Computed values

1. wurtzite gallium nitride (space group P63mc, hexagonal), vacancy–As defect pair (V_{N}–As_{N}), charge 0, spin 1/2, about Cs symmetry, nucleus: Ga with 4 N at 1.92 to 1.94 Å, 6.19 Å from the atom with the most spin: PBEsol on HSE06 geometries ⁶⁹Ga quadrupole coupling constant 3.59 MHz, local spin population from Voronoi analysis 0.011 electrons